Calculated properties

compound & case & theory & remark & ΔE$_r$ for forming the adsorbed products from the non-interacting reactants [eV] & overall reaction energy, separated reactants to separated products [eV] & byproduct desorption energy, E$_{des}$ [eV] \\
\hline
OH-terminated amorphous HfO$_2$ (6.7 OH nm⁻²) & reaction O-H* + CoCp(CO)2 → O-Co(CO)2* + CpH (CoCp(CO)2 = dicarbonyl(cyclopentadienyl)cobalt), lateral cell area: 1.19 nm² & r2SCAN+rVV10 & not checked against measurements; one patch of a glass that a learned potential made; other bonds change too & 0.34 & 0.69 & 0.36 \\